Computed values

crystal; space group; system; functional; remark; result
AuCa3N; Pm-3m; (1 1 0) facet, top layer half a plane of Ca, then CaAuN; r²SCAN; -; γ_surf 0.80 J/m2
Sb2S6O21; P-1; tellurium dopant on an antimony site (TeSb), site 2i at 0.24 0.08 0.74; r²SCAN+rVV10 with HSE06 band edges; -; "zero-phonon line (ZPL) for hole capture at q = 0 3.15 eV; reorganization energy for hole capture by the q = 0 defect 2.31 eV; mean phonon energy ħω for hole capture at q = 0 45 meV; classical NMP hole-capture barrier (initial charge state 0) 0.08 eV"
Mo5Ge3; I4/mcm; dilute Cr impurity; r²SCAN; "it replaces Mo; with a chemical potential of -0.16 eV for the replaced atom"; heat of solution with respect to the pure elemental solute 0.00 eV
delafossite AgInO2; R-3m; interstitial Ag; HSE06; -; "(+1/0) defect level above the top of the valence band 1.56 eV; (+1/0) defect level below the bottom of the conduction band 0.06 eV"
monoclinic ZrO2; -; magnesium–vacancy complex (MgZr–VO); HSE06; -; "spin magnetic moment in the 0 charge state 0 μ_B; spin magnetic moment in the -1 charge state 1 μ_B; spin magnetic moment in the -2 charge state 0 μ_B"
Sc2S2.65Se0.35; Fddd; random alloy; r²SCAN; -; "mean Sc–S NN distance 2.58 Å; mean Sc–Se NN distance 2.68 Å"
cubic K3Sb; -; potassium monovacancy (VK), site 8c at 0.25 0.25 0.25; r²SCAN+rVV10 with HSE06 band edges; further charges may be stable; "(0/−1) defect level above the top of the valence band 0.42 eV; (0/−1) defect level below the bottom of the conduction band 1.05 eV"
Cu2CdSiSe2S2; C2; F on Se's site; r²SCAN with HSE06 band edges; further charges may be stable; "(+1/−1) defect level above the top of the valence band 1.67 eV; (+1/−1) defect level below the bottom of the conduction band 0.20 eV"
pyrochlore Sn2Lu2O7; -; aluminum dopant on a tin site (AlSn), in the growth that favours it most; r²SCAN with HSE06 band edges; further charges may be stable; "formation energy at the VBM for charge state +2 0.46 eV; formation energy at the VBM for charge state +1 1.13 eV; formation energy at the VBM for charge state 0 1.67 eV; formation energy at the VBM for charge state -1 2.63 eV"
C7H11MnN2O4P; P21; -; HSE06; -; computed band gap of the monolayer 2.87 eV
β-Si3N4; P63/m; hafnium–silicon complex (HfSi–SiN); HSE06; "Hf_Si–Si_N(+4) may not be converged; shallow levels aren't counted"; most positive stable charge state 4 e
SrRhGeN; P4/nmm; (101) surface, ending in Sr over Rh; r²SCAN; -; γ_surf 1.34 J/m2
brannerite-type V2ZnO6; -; (2 0 1) facet, top layer O, then O, from the bulk band edges; r²SCAN; -; valence band maximum below the vacuum level 8.68 eV
β-Cs2I4O11; -; oxygen monovacancy (VO), site 4e at 0.4 0.03 0.61; HSE06; -; "(+2/0) defect level above the top of the valence band 1.86 eV; (+2/0) defect level below the bottom of the conduction band 2.47 eV"
ordered Hg0.5Cd0.5Te; P3m1; -; r²SCAN+rVV10; -; "distance to the convex hull 9 meV atom⁻¹; atomisation energy per atom 2.10 eV per atom; crystallographic density Dx 6.80 g/cm³; formation enthalpy with spin-orbit coupling -0.334 eV per atom"
Co2Sr2O5; Cc; -; r²SCAN; -; enthalpy of formation -2.10 eV per atom
wurtzite GaN; P63mc; vacancy of Ga next to interstitial F; r²SCAN; v_Ga–F_i can rearrange into a lower defect; (−1/−2) defect level above the top of the valence band 1.56 eV
In3Eu8; P-1; (1 -1 0) facet, top layer Eu, then Eu3In2; r²SCAN; -; mean in-plane tensile surface stress 0.1 N/m
4H-SiC; P63mc; gallium–vacancy complex (GaSi–VSi); r²SCAN; "Ga_Si–v_Si(-1) can rearrange into a lower defect; Ga_Si–v_Si can rearrange into a lower defect"; (−1/−2) defect level above the top of the valence band 1.33 eV
(V0.25Ti0.75)2O3; C2/c; random substitutional alloy; HSE06; The cell didn't keep the structure that is given, since the atoms of one kind of site moved 0.10 Å together, so its values are those of a distorted form; computed energy band gap 1.39 eV
Sr2ZnSi2O7; P-421m; (100) surface, ending in O over Sr; r²SCAN; -; "filled surface-state position with respect to the VB maximum 0.68 eV; lowest empty surface level below the bottom of the conduction band 0.21 eV; mean in-plane tensile surface stress 0.8 N/m"
ScVTe2O8; P21/c; Mo on V's site; r²SCAN+rVV10 with HSE06 band edges; -; "zero-phonon line (ZPL) for hole capture at q = 0 3.10 eV; reorganization energy for hole capture by the q = 0 defect 0.94 eV; mean phonon energy ħω for hole capture at q = 0 76 meV; lower-bound estimate of the Huang–Rhys parameter S for hole trapping in charge state 0 12.3; classical NMP hole-capture barrier (initial charge state 0) 1.24 eV; luminescence peak if a centre of charge 0 captures a hole radiatively 2.16 eV"
AlAgTeSe; Cc; (0 1 0) facet, top layer AgTe, then AlSe, from the bulk band edges; r²SCAN+rVV10; -; valence band maximum below the vacuum level 5.60 eV
IrF4; P21/c; -; r²SCAN+rVV10; -; "electron affinity of an isolated layer 7.73 eV; monolayer total magnetic moment 1 μB per formula unit; layer thickness between outermost atomic planes 3.27 Å; basal spacing of the crystal 4.62 Å; closest interlayer contact distance 2.76 Å"